Relaxed structures from a DFT study of interstitial H near the interface of amorphous Al2O3 on β-Ga2O3(-201)

They can include metastable forms and reference structures, such as a clean host or a free molecule. Learned potentials proposed many of the starting structures, and made any amorphous part.

A periodic cell (Al48Ga60HO162, charge +1), relaxed in r2SCAN:
271
Lattice="10.5862 0 0 0.3246 10.5813 0 0 0 25.3893" pbc="T T T"
Ga 9.879 2.401 0.024
Al 0.496 9.956 0.038
Ga 6.003 8.688 0.121
Ga 3.698 6.662 0.197
Ga 7.884 0.174 0.46
Ga 1.716 4.228 0.518
O 3.413 4.844 0.818
O 5.47 6.945 0.782
O 7.641 9.097 1.035
O 0.892 2.669 1.142
O 0.419 5.524 1.066
O 4.796 9.941 1.12
O 9.633 0.551 1.218
O 3.884 1.892 1.241
O 6.26 4.008 1.151
O 8.407 6.1 1.179
O 6.653 1.441 1.262
O 2.637 7.67 1.299
O 10.519 8.517 1.334
O 1.905 10.402 1.288
O 8.939 3.301 1.501
Ga 6.459 5.91 2.037
Ga 4.331 3.767 2.123
Ga 2.173 1.533 2.213
Ga 8.706 8.09 2.231
Ga 3.267 9.237 2.182
Ga 1.078 7.173 2.267
Ga 5.111 0.766 2.434
Ga 7.218 2.923 2.508
Ga 9.364 5.064 2.559
Ga 0.329 10.053 2.645
Ga 10.027 2.286 2.737
O 2.732 3.208 3.123
O 4.948 5.309 3.126
O 7.147 7.384 3.155
O 3.361 0.358 3.316
O 5.483 2.532 3.343
O 9.911 6.776 3.288
O 0.653 1.097 3.4
O 7.651 4.663 3.359
O 2.079 5.987 3.437
O 4.333 8.165 3.427
O 1.548 8.812 3.433
O 10.483 3.923 3.545
O 9.299 9.49 3.469
O 6.529 10.271 3.525
O 8.384 1.832 3.574
Ga 3.786 6.483 3.981
Ga 6.024 8.557 4.046
Ga 1.616 4.308 4.097
Ga 7.872 0.177 4.184
H 9.744 2.443 5.116
Ga 3.211 0.525 5.181
Ga 5.377 2.658 5.222
Ga 7.569 4.77 5.229
Ga 9.761 6.91 5.181
Ga 1.402 8.957 5.286
O 4.914 0.96 5.718
O 7.083 3.078 5.744
O 9.28 5.217 5.717
O 0.87 7.278 5.746
O 3.092 9.432 5.756
O 4.214 3.857 5.934
O 1.481 4.488 5.948
O 6.416 5.974 5.945
O 3.672 6.61 5.876
O 5.875 8.723 5.915
O 7.703 0.292 6.014
O 2.068 1.723 5.961
O 8.606 8.087 5.954
O 10.805 10.176 5.984
O 9.837 2.424 6.075
Ga 0.526 1.129 6.984
Ga 2.675 3.261 6.99
Ga 10.289 4.182 7.025
Ga 4.858 5.391 6.954
Ga 1.913 6.24 6.974
Ga 7.059 7.502 6.978
Ga 4.111 8.36 6.966
Ga 9.24 9.614 7.011
Ga 6.264 10.489 6.991
Ga 8.083 2.044 7.069
O 9.328 0.793 8.016
O 6.534 1.455 8.025
O 0.91 2.904 7.996
O 8.723 3.601 8.029
O 3.109 5.027 7.993
O 0.356 5.685 8.017
O 5.287 7.131 7.984
O 2.535 7.79 7.961
O 7.469 9.246 8.001
O 4.724 9.902 7.988
O 1.558 0.065 8.215
O 3.726 2.195 8.202
O 5.898 4.324 8.203
O 8.097 6.434 8.211
O 10.284 8.532 8.216
Ga 3.249 0.513 8.779
Ga 5.395 2.662 8.81
Ga 7.569 4.785 8.825
Ga 9.781 6.869 8.815
Ga 1.392 8.967 8.79
Ga 9.206 0.914 9.88
Ga 0.793 3.047 9.865
Ga 2.983 5.159 9.871
Ga 5.175 7.262 9.859
Ga 7.351 9.373 9.871
O 0.32 1.358 10.411
O 2.498 3.47 10.401
O 4.68 5.589 10.431
O 6.871 7.687 10.422
O 9.048 9.808 10.417
O 5.862 0.003 10.609
O 3.125 0.648 10.632
O 8.04 2.122 10.628
O 10.216 4.248 10.625
O 4.004 8.452 10.611
O 1.258 9.098 10.641
O 5.295 2.784 10.664
O 7.47 4.904 10.682
O 1.825 6.35 10.655
O 9.668 6.998 10.67
Ga 1.357 0.286 11.641
Ga 4.644 9.993 11.629
Ga 6.485 1.536 11.65
Ga 3.533 2.419 11.673
Ga 8.67 3.664 11.661
Ga 5.699 4.538 11.721
Ga 0.261 5.771 11.688
Ga 7.891 6.638 11.725
Ga 2.457 7.88 11.664
Ga 10.087 8.742 11.678
O 1.988 1.816 12.647
O 10.708 10.293 12.636
O 4.736 1.177 12.714
O 6.931 3.301 12.736
O 4.127 3.965 12.671
O 6.323 6.075 12.712
O 8.529 8.181 12.672
O 2.879 9.617 12.669
O 7.523 0.454 12.835
O 9.716 2.587 12.833
O 1.302 4.685 12.849
O 9.119 5.417 12.775
O 0.687 7.539 12.784
O 5.684 8.918 12.829
O 3.463 6.852 12.942
Ga 9.219 0.909 13.354
Ga 0.823 3.01 13.398
Ga 7.366 9.36 13.416
Ga 2.966 5.16 13.461
Ga 5.157 7.281 13.468
Al 2.793 9.737 14.44
Al 4.67 1.213 14.518
Al 6.885 3.381 14.535
Al 9.138 5.492 14.601
Al 0.563 7.641 14.598
O 4.453 10.155 14.943
O 6.298 1.76 15.001
O 1.296 0.251 15.148
O 8.542 3.87 15.081
O 0.189 5.973 15.115
O 9.085 0.988 15.19
O 0.739 2.926 15.226
O 5.664 4.531 15.207
O 2.167 8.236 15.155
O 2.881 5.056 15.269
O 8.013 6.677 15.316
O 5.331 7.376 15.312
O 7.265 9.494 15.255
O 3.526 2.312 15.352
O 9.988 8.755 15.396
Al 6.431 6.071 15.917
Al 1.86 1.722 16.008
Al 7.309 0.671 16.11
Al 4.063 3.899 16.092
Al 9.64 2.73 16.216
Al 5.563 9.054 16.162
Al 10.5 10.354 16.172
Al 1.354 5.152 16.441
Al 8.461 8.293 16.421
Al 2.345 8.305 16.957
O 5.651 0.127 17.067
O 0.109 1.374 17.129
O 7.973 2.245 17.084
O 10.468 4.177 17.188
O 8.725 10.197 17.234
O 1.507 6.779 17.346
O 6.748 8.075 17.332
O 3.951 9.047 17.259
O 2.637 4.163 17.427
O 6.924 5.244 17.392
O 2.61 1.038 17.545
O 1.042 9.449 17.454
O 5.088 3.512 17.664
O 9.307 7.188 17.705
Al 4.095 0.14 17.91
Al 6.965 3.404 18.088
Al 1.087 0.421 18.275
Al 8.199 5.944 18.36
Al 3.801 4.109 18.716
Al 0.324 7.418 18.678
Al 7.783 0.547 18.801
Al 10.204 4.105 18.916
O 8.452 4.258 18.997
Al 6.618 8.271 19.1
O 6.613 1.917 19.175
O 10.701 5.743 19.561
O 2.099 7.902 19.631
O 4.359 0.437 19.665
O 4.16 5.55 19.667
O 7.469 6.807 19.721
O 4.919 8.332 19.712
O 7.533 9.634 19.701
O 9.121 0.685 19.899
O 0.444 2.874 19.87
O 10.296 8.58 19.919
O 1.155 0.174 19.951
O 3.476 2.936 20
Al 3.604 7.168 20.11
Al 5.199 2.054 20.272
Al 1.93 3.075 20.813
Al 1.229 9.1 20.837
Al 9.045 9.593 20.839
Al 4.405 9.703 20.788
Al 10.519 1.274 20.878
O 5.794 3.709 20.984
Al 5.009 5.29 21.345
Al 0.318 5.822 21.305
Al 7.971 6.5 21.39
O 1.635 4.646 21.7
O 9.223 5.238 21.847
O 4.083 6.857 21.803
O 2.905 9.425 21.766
O 8.649 8.026 21.925
O 10.596 10.24 21.917
O 5.383 1.457 21.975
O 1.579 1.827 21.95
O 0.897 7.32 22.009
O 6.401 6.222 22.088
O 5.526 9.303 22.091
O 9.477 2.207 22.247
O 8.133 10.512 22.334
Al 6.144 0.052 22.745
Al 5.567 3.118 22.752
Al 8.826 3.738 22.842
O 4.254 4.392 22.773
Al 5.48 7.629 22.825
Al 9.257 0.611 23.175
Al 2.618 4.739 23.198
O 7.153 3.683 23.489
Al 3.108 9.388 23.547
Al 1.772 1.705 23.656
Al 0.983 7.369 23.737
Al 8.632 8.311 23.669
O 6.928 7.965 23.994
O 3.053 0.508 24.106
O 2.018 3.39 24.209
O 2.19 6.127 24.231
O 9.866 7.042 24.25
O 4.266 8.137 24.196
O 0.246 1.052 24.338
O 1.528 8.954 24.264
O 5.217 2.404 24.405
O 9.692 4.119 24.416
O 9.437 9.747 24.429
O 6.189 10.49 24.501
O 8.234 1.68 24.669
Al 6.754 2.854 25.132
Al 4.484 0.938 25.151
Al 9.599 5.671 25.312

A periodic cell (Al48Ga60HO162, charge +1), relaxed in r2SCAN:
271
Lattice="10.5862 0 0 0.3246 10.5813 0 0 0 25.3893" pbc="T T T"
Al 0.458 9.97 0.016
Ga 5.97 8.698 0.117
Ga 3.669 6.69 0.208
Ga 9.871 2.299 0.329
Ga 7.84 0.162 0.434
Ga 1.682 4.273 0.424
O 3.369 4.885 0.83
O 5.438 6.965 0.794
O 7.6 9.097 1.049
O 0.976 2.705 1.098
O 0.387 5.545 1.068
O 4.755 9.964 1.12
O 9.607 0.5 1.215
O 3.887 1.925 1.218
O 6.194 4.035 1.153
O 8.377 6.154 1.157
O 6.635 1.436 1.266
O 2.604 7.72 1.297
O 10.495 8.517 1.322
O 8.807 3.398 1.427
O 1.836 10.478 1.371
Ga 6.439 5.905 2.017
Ga 2.16 1.637 2.12
Ga 4.337 3.794 2.085
Ga 1.038 7.18 2.238
Ga 8.673 8.031 2.19
Ga 3.223 9.283 2.193
Ga 5.082 0.786 2.412
Ga 7.236 2.918 2.46
Ga 9.357 4.981 2.46
Ga 10.822 10.061 2.613
O 2.754 3.214 3.142
O 4.938 5.318 3.136
O 7.117 7.359 3.163
O 3.296 0.406 3.313
O 5.484 2.53 3.328
O 9.889 6.736 3.257
O 7.66 4.639 3.364
O 2.071 6.037 3.427
O 4.286 8.19 3.435
O 1.489 8.871 3.439
O 10.511 3.969 3.548
O 9.249 9.456 3.464
O 6.442 10.248 3.525
O 0.568 1.169 3.583
O 8.274 1.756 3.574
Ga 3.782 6.497 3.973
Ga 5.988 8.523 4.037
Ga 1.659 4.361 4.061
Ga 7.776 0.091 4.178
Ga 9.84 2.413 4.178
H 1.096 1.119 4.416
Ga 9.749 6.873 5.136
Ga 3.283 0.458 5.191
Ga 5.387 2.65 5.19
Ga 7.543 4.779 5.216
Ga 1.395 8.918 5.291
O 4.944 0.952 5.73
O 7.087 3.075 5.742
O 9.263 5.19 5.717
O 0.855 7.242 5.738
O 3.094 9.388 5.758
O 2.02 1.641 5.866
O 4.21 3.823 5.926
O 1.488 4.452 5.923
O 6.392 5.964 5.945
O 3.662 6.585 5.873
O 8.607 8.05 5.946
O 5.871 8.702 5.913
O 7.701 0.255 6.011
O 9.856 2.39 6.008
O 10.806 10.161 5.975
Ga 0.49 1.11 7.034
Ga 8.095 2.024 7.043
Ga 2.667 3.226 6.952
Ga 10.279 4.137 7.002
Ga 4.844 5.364 6.953
Ga 1.904 6.21 6.969
Ga 7.056 7.478 6.975
Ga 4.112 8.325 6.973
Ga 9.239 9.574 6.997
Ga 6.275 10.465 7.007
O 9.324 0.767 8.011
O 6.546 1.436 8.02
O 0.928 2.866 7.976
O 8.73 3.564 8.023
O 3.104 4.999 7.981
O 0.351 5.639 8.004
O 5.282 7.107 7.987
O 2.526 7.76 7.958
O 7.472 9.216 8.001
O 4.722 9.879 7.983
O 1.559 0.033 8.205
O 3.716 2.155 8.159
O 5.894 4.297 8.193
O 8.094 6.401 8.203
O 10.285 8.5 8.204
Ga 3.246 0.483 8.781
Ga 5.384 2.634 8.791
Ga 7.568 4.75 8.816
Ga 9.781 6.832 8.802
Ga 1.389 8.938 8.791
Ga 9.198 0.9 9.88
Ga 0.796 3.032 9.856
Ga 2.982 5.144 9.861
Ga 5.174 7.245 9.862
Ga 7.352 9.353 9.873
O 0.32 1.34 10.39
O 2.503 3.45 10.38
O 4.679 5.57 10.422
O 6.872 7.667 10.416
O 9.051 9.79 10.407
O 3.124 0.632 10.626
O 8.036 2.108 10.622
O 5.287 2.762 10.646
O 10.217 4.232 10.612
O 1.826 6.337 10.647
O 4.002 8.439 10.607
O 1.258 9.083 10.637
O 6.184 10.567 10.601
O 7.469 4.885 10.672
O 9.669 6.981 10.658
Ga 1.354 0.274 11.637
Ga 6.48 1.522 11.645
Ga 4.643 9.978 11.632
Ga 3.532 2.406 11.667
Ga 8.669 3.65 11.656
Ga 5.698 4.523 11.714
Ga 0.261 5.757 11.681
Ga 7.891 6.623 11.719
Ga 2.456 7.866 11.665
Ga 10.087 8.727 11.674
O 1.983 1.808 12.633
O 10.704 10.284 12.625
O 4.734 1.165 12.709
O 6.927 3.288 12.728
O 4.125 3.953 12.659
O 6.321 6.062 12.702
O 8.528 8.169 12.663
O 2.878 9.606 12.665
O 7.523 0.438 12.824
O 9.717 2.572 12.821
O 1.303 4.671 12.837
O 9.12 5.405 12.765
O 0.688 7.529 12.779
O 5.687 8.902 12.823
O 3.466 6.838 12.937
Ga 9.216 0.898 13.353
Ga 0.821 2.999 13.395
Ga 7.367 9.347 13.418
Ga 2.966 5.147 13.458
Ga 5.159 7.267 13.469
Al 2.794 9.731 14.438
Al 4.67 1.206 14.517
Al 6.886 3.376 14.531
Al 9.139 5.489 14.596
Al 0.564 7.638 14.599
O 4.454 10.146 14.934
O 6.299 1.754 14.992
O 1.297 0.247 15.141
O 8.545 3.867 15.069
O 0.191 5.968 15.108
O 9.083 0.982 15.186
O 0.738 2.919 15.22
O 5.666 4.526 15.201
O 2.168 8.232 15.154
O 3.526 2.307 15.349
O 2.88 5.048 15.264
O 8.012 6.674 15.308
O 5.333 7.37 15.312
O 7.265 9.489 15.254
O 9.987 8.754 15.392
Al 6.433 6.065 15.915
Al 1.857 1.716 16.008
Al 7.306 0.673 16.113
Al 4.063 3.894 16.095
Al 9.64 2.731 16.215
Al 5.562 9.052 16.165
Al 10.498 10.353 16.173
Al 1.357 5.154 16.444
Al 8.459 8.294 16.422
Al 2.344 8.307 16.96
O 5.646 0.13 17.058
O 0.108 1.373 17.123
O 7.972 2.252 17.07
O 10.473 4.177 17.183
O 8.724 10.2 17.234
O 1.505 6.782 17.343
O 6.748 8.08 17.335
O 3.951 9.049 17.257
O 2.644 4.169 17.428
O 6.928 5.245 17.39
O 2.607 1.036 17.545
O 1.039 9.452 17.453
O 5.091 3.513 17.662
O 9.308 7.192 17.699
Al 4.095 0.143 17.913
Al 6.971 3.405 18.088
Al 1.081 0.425 18.282
Al 8.205 5.944 18.36
Al 3.807 4.115 18.719
Al 0.323 7.427 18.679
Al 7.789 0.544 18.811
Al 10.211 4.107 18.916
O 8.459 4.256 18.989
Al 6.624 8.273 19.107
O 6.618 1.916 19.169
O 10.7 5.75 19.554
O 2.1 7.909 19.628
O 4.362 0.443 19.666
O 4.172 5.561 19.661
O 7.477 6.807 19.719
O 4.921 8.338 19.716
O 7.537 9.637 19.707
O 9.13 0.69 19.899
O 0.455 2.877 19.863
O 10.296 8.587 19.922
O 1.158 0.175 19.955
O 3.485 2.942 20.003
Al 3.605 7.174 20.11
Al 5.207 2.064 20.274
Al 1.935 3.074 20.815
Al 1.227 9.106 20.844
Al 4.404 9.712 20.791
Al 10.522 1.279 20.894
Al 9.05 9.606 20.855
O 5.812 3.721 20.972
Al 5.028 5.301 21.335
Al 0.327 5.832 21.298
Al 7.984 6.5 21.39
O 1.661 4.666 21.67
O 9.243 5.249 21.847
O 4.079 6.862 21.804
O 2.905 9.434 21.771
O 8.64 8.038 21.922
O 10.595 10.246 21.929
O 5.392 1.476 21.978
O 1.569 1.83 21.954
O 0.903 7.334 22.006
O 6.406 6.243 22.079
O 5.527 9.318 22.093
O 9.492 2.216 22.247
O 8.138 10.538 22.34
Al 6.149 0.068 22.743
Al 5.606 3.141 22.751
O 4.29 4.416 22.771
Al 5.477 7.641 22.823
Al 8.891 3.748 22.89
Al 9.258 0.652 23.206
Al 2.649 4.774 23.163
O 7.194 3.711 23.49
Al 3.1 9.418 23.553
Al 1.736 1.733 23.671
Al 0.972 7.387 23.734
Al 8.617 8.319 23.663
O 6.913 7.972 23.997
O 3.044 0.539 24.114
O 2.057 3.419 24.155
O 2.178 6.138 24.227
O 9.858 7.067 24.245
O 4.257 8.159 24.197
O 1.525 8.967 24.28
O 0.238 1.045 24.374
O 5.27 2.428 24.404
O 9.746 4.148 24.424
O 9.41 9.748 24.425
O 6.186 10.499 24.505
O 8.256 1.684 24.698
Al 4.494 0.981 25.126
Al 6.816 2.897 25.13
Al 9.572 5.679 25.285

A periodic cell (Al48Ga60HO162, charge -1), relaxed in r2SCAN:
271
Lattice="10.5862 0 0 0.3246 10.5813 0 0 0 25.3893" pbc="T T T"
Al 0.464 9.926 0.004
Ga 5.956 8.662 0.123
Ga 3.651 6.652 0.182
Ga 9.838 2.219 0.317
Ga 7.8 0.135 0.385
Ga 1.679 4.196 0.495
O 3.375 4.855 0.747
O 5.421 6.924 0.76
O 0.441 5.552 1.01
O 7.601 9.06 1.008
O 9.571 0.446 1.137
O 0.915 2.635 1.06
O 8.534 3.346 1.134
O 8.405 6.134 1.095
O 4.772 9.892 1.127
O 3.891 1.859 1.201
O 6.108 4.043 1.204
O 6.645 1.39 1.291
O 2.598 7.655 1.291
O 10.482 8.485 1.296
O 1.862 10.397 1.273
Ga 4.318 3.756 2.03
Ga 6.326 5.874 2.059
Ga 2.056 1.562 2.201
Ga 1.021 7.131 2.236
Ga 8.662 8.04 2.183
Ga 3.203 9.242 2.158
Ga 5.056 0.757 2.408
Ga 9.215 5.04 2.431
Ga 7.235 2.853 2.514
Ga 10.812 10.058 2.594
O 2.73 3.251 2.954
O 7.073 7.347 3.123
O 4.85 5.303 3.154
O 9.828 6.759 3.247
O 3.307 0.376 3.306
O 5.485 2.489 3.349
O 10.348 3.991 3.332
O 7.573 4.636 3.338
O 0.6 0.983 3.422
O 4.249 8.155 3.438
O 1.473 8.787 3.396
O 9.223 9.448 3.445
O 1.978 5.957 3.471
O 6.455 10.243 3.525
O 8.395 1.804 3.599
Ga 3.681 6.467 3.979
Ga 5.956 8.525 4.015
Ga 7.804 0.15 4.141
Ga 1.527 4.217 4.053
Ga 10.15 2.321 4.162
H 1.156 2.767 4.671
Ga 9.745 6.88 5.125
Ga 3.197 0.491 5.166
Ga 5.355 2.641 5.197
Ga 7.55 4.756 5.203
Ga 1.358 8.959 5.23
O 4.895 0.947 5.725
O 9.26 5.195 5.708
O 7.05 3.081 5.756
O 0.816 7.303 5.771
O 3.049 9.405 5.75
O 3.649 6.605 5.89
O 5.846 8.7 5.904
O 7.679 0.257 5.994
O 9.826 2.38 6.04
O 4.199 3.83 5.952
O 1.475 4.568 6.021
O 6.401 5.949 5.955
O 8.593 8.045 5.956
O 10.784 10.166 5.995
O 2.134 1.613 6.141
Ga 4.834 5.376 6.947
Ga 4.081 8.341 6.946
Ga 0.482 1.127 7.017
Ga 8.107 2.03 7.007
Ga 2.656 3.267 6.997
Ga 10.29 4.151 7.002
Ga 1.873 6.234 6.975
Ga 7.036 7.485 6.955
Ga 9.221 9.585 6.979
Ga 6.25 10.48 6.973
O 9.302 0.765 8.026
O 6.546 1.444 8.013
O 0.903 2.9 8.026
O 8.72 3.582 8.031
O 3.117 5.028 8.02
O 5.27 7.126 7.985
O 2.514 7.771 7.983
O 7.445 9.231 7.995
O 4.697 9.895 7.978
O 0.322 5.667 8.058
O 5.881 4.327 8.226
O 8.058 6.436 8.231
O 10.243 8.534 8.244
O 1.504 0.058 8.277
O 3.715 2.218 8.258
Ga 3.217 0.52 8.743
Ga 5.407 2.646 8.797
Ga 7.566 4.766 8.809
Ga 9.75 6.859 8.808
Ga 1.364 8.947 8.787
Ga 5.17 7.256 9.845
Ga 9.191 0.911 9.87
Ga 0.782 3.052 9.872
Ga 2.983 5.155 9.872
Ga 7.346 9.368 9.853
O 0.293 1.37 10.442
O 2.479 3.481 10.44
O 6.856 7.694 10.44
O 9.028 9.815 10.443
O 4.671 5.597 10.461
O 3.118 0.641 10.626
O 8.037 2.117 10.645
O 4.003 8.44 10.623
O 6.186 10.577 10.614
O 5.299 2.78 10.667
O 10.211 4.245 10.652
O 7.468 4.901 10.684
O 1.827 6.341 10.681
O 9.656 6.997 10.68
O 1.246 9.085 10.652
Ga 1.355 0.281 11.629
Ga 6.48 1.532 11.647
Ga 4.638 9.988 11.615
Ga 3.533 2.411 11.662
Ga 8.663 3.663 11.665
Ga 5.701 4.534 11.717
Ga 0.257 5.771 11.693
Ga 7.889 6.638 11.719
Ga 2.454 7.875 11.668
Ga 10.082 8.739 11.678
O 10.709 10.288 12.646
O 4.736 1.177 12.717
O 1.991 1.806 12.653
O 6.933 3.307 12.747
O 4.132 3.955 12.681
O 6.326 6.072 12.723
O 8.525 8.178 12.685
O 2.878 9.614 12.672
O 7.515 0.46 12.849
O 9.117 5.422 12.785
O 0.684 7.538 12.797
O 5.675 8.922 12.838
O 9.709 2.593 12.851
O 1.295 4.688 12.868
O 3.459 6.853 12.961
Ga 9.218 0.908 13.35
Ga 0.825 3.004 13.392
Ga 7.361 9.361 13.414
Ga 2.969 5.153 13.459
Ga 5.159 7.279 13.469
Al 2.798 9.742 14.439
Al 4.673 1.22 14.517
Al 6.891 3.391 14.54
Al 9.144 5.501 14.603
Al 0.573 7.647 14.606
O 4.455 10.164 14.946
O 6.3 1.771 15.007
O 1.303 0.256 15.148
O 8.547 3.882 15.09
O 0.194 5.979 15.123
O 9.091 0.992 15.189
O 0.747 2.925 15.224
O 5.671 4.542 15.215
O 2.175 8.246 15.165
O 2.887 5.055 15.27
O 8.019 6.686 15.32
O 5.337 7.384 15.318
O 7.266 9.502 15.256
O 3.533 2.318 15.359
O 9.996 8.762 15.398
Al 6.439 6.083 15.927
Al 1.865 1.724 16.013
Al 7.314 0.679 16.113
Al 4.072 3.905 16.102
Al 9.651 2.738 16.215
Al 5.568 9.066 16.168
Al 10.508 10.362 16.173
Al 1.369 5.161 16.445
Al 8.47 8.302 16.425
Al 2.354 8.32 16.973
O 5.655 0.139 17.067
O 0.117 1.384 17.125
O 7.982 2.253 17.078
O 10.491 4.18 17.186
O 8.735 10.203 17.227
O 1.517 6.789 17.337
O 6.759 8.084 17.334
O 3.961 9.062 17.263
O 2.661 4.177 17.436
O 6.939 5.25 17.396
O 1.049 9.467 17.449
O 2.615 1.045 17.551
O 5.105 3.514 17.665
O 9.324 7.191 17.697
Al 4.106 0.156 17.929
Al 6.984 3.406 18.097
Al 1.084 0.435 18.289
Al 8.224 5.943 18.357
Al 3.825 4.114 18.728
Al 0.343 7.42 18.682
Al 7.812 0.553 18.81
Al 10.238 4.105 18.92
O 8.483 4.257 18.982
Al 6.644 8.277 19.109
O 6.638 1.922 19.181
O 10.738 5.745 19.546
O 2.129 7.911 19.603
O 4.387 0.455 19.677
O 4.195 5.562 19.657
O 7.496 6.808 19.711
O 4.941 8.349 19.703
O 7.566 9.64 19.688
O 9.176 0.695 19.862
O 0.495 2.876 19.854
O 10.316 8.587 19.903
O 1.194 0.17 19.955
O 3.513 2.946 20.015
Al 3.631 7.179 20.107
Al 5.24 2.08 20.309
Al 1.961 3.069 20.832
Al 1.246 9.097 20.846
Al 4.429 9.717 20.797
Al 10.55 1.271 20.901
Al 9.072 9.604 20.854
O 5.851 3.73 20.985
Al 5.046 5.298 21.348
Al 0.359 5.822 21.297
Al 8.005 6.491 21.384
O 1.691 4.657 21.682
O 9.272 5.241 21.809
O 4.114 6.869 21.789
O 2.933 9.427 21.764
O 8.655 8.031 21.907
O 10.613 10.233 21.9
O 5.425 1.496 22.004
O 1.591 1.82 21.957
O 0.926 7.343 21.964
O 6.427 6.243 22.067
O 5.569 9.326 22.075
O 9.515 2.207 22.213
O 8.157 10.549 22.279
Al 6.186 0.075 22.748
Al 5.676 3.159 22.807
O 4.319 4.406 22.78
Al 5.503 7.65 22.82
Al 8.941 3.742 22.88
Al 9.264 0.636 23.203
Al 2.673 4.739 23.2
O 7.264 3.756 23.509
Al 3.129 9.426 23.558
Al 1.753 1.713 23.686
Al 1.005 7.382 23.701
Al 8.637 8.271 23.662
O 6.928 7.956 23.985
O 3.102 0.549 24.083
O 2.079 3.39 24.172
O 2.232 6.166 24.157
O 9.893 7.033 24.192
O 4.288 8.173 24.174
O 1.548 8.956 24.242
O 0.251 1.001 24.331
O 5.393 2.45 24.447
O 9.829 4.149 24.367
O 9.43 9.698 24.368
O 6.216 10.489 24.501
O 8.26 1.605 24.599
Al 4.55 1.015 25.12
Al 6.962 2.963 25.221
Al 9.635 5.656 25.256
